Task: estimate the N12 result for monoclinic In3B2P2As3 (Cm, monoclinic).
Answer: electronic DOS in a window of about ±0.4 eV centered on the Fermi energy 0.058 states/eV per atom

Task: estimate the DFT-LDA result for the (001) surface plane of orthorhombic Ti2AlO5 (Cmcm, orthorhombic) (14.5 Å thick).
Answer: workfunction 3.2 eV

Q: What does DFT (PBEsol) give for the (010) surface plane of monoclinic TiNiAl6 (C2/m, monoclinic) (9.8 Å thick)?
A: The workfunction is 4.3 eV.

Q: What does DSH give for V substituting for Ga in zinc-blende GaN (F-43m) (1 in 16) (remark: doubtful)?
A: The calculated largest Eg near the Fermi energy is 3.327 eV.
In experiments on undoped GaN (zincblende, F-43m), the band gap is 3.3 eV (extrapolated to 0 K).

Task: estimate the HSEsol+SOC result for tetragonal Zr2AuAg (P4/mmm, tetragonal).
Answer: calculated band gap 0.0 eV

Q: What does r2SCAN meta-GGA give for In_Pd (site 2 of 3) in orthorhombic Sr2CaPd4Sb3 (C222, orthorhombic) (1 out of 12)?
A: The electronic DOS in a window of about ±0.4 eV centered on the Fermi energy is 0.386 states/eV per atom.

Q: What does PBEsol+DMFT give for cubic TiAuAl (F-43m, cubic)?
A: The largest paramagnetic-state d-shell local moment at long times is 0.055 Bohr magnetons and the largest instantaneous d-shell magnetic moment is 1.638 Bohr magnetons.

Q: What does DFT (PBEsol) give for the (10-10) surface plane of trigonal TiRu3Al2 (P-3m1, trigonal) (11.1 Å thick)?
A: The workfunction is 4.5 eV.

Task: estimate the r2SCAN meta-GGA result for the (010) surface plane of orthorhombic LaAsS (Pnma, orthorhombic) (5.9 Å thick).
Answer: average nearest-neighbor distance 2.739 angstrom, geometric slab thickness excluding atomic radii 3.934 angstrom and shortest interatomic distance 2.687 angstrom

Task: estimate the r2SCAN meta-GGA result for Sr2SnBiO6 (Fm-3m).
Answer: heat of formation -2.2 eV atom⁻¹

Task: estimate the HSE06 hybrid DFT result for neutral Ge_Si (site 3 of 7) in monoclinic Si7C3Ge4 (Cm, monoclinic) (42-atom supercell, referenced to the pure elements) (remark: doubtful: it includes the strain energy of another functional's geometry).
Answer: defect formation energy 0.4 eV

Task: estimate the HISS result for the (11-20) surface of AuCoO2 (R-3m) (10.0 Å film).
Answer: calculated band gap 1.1 eV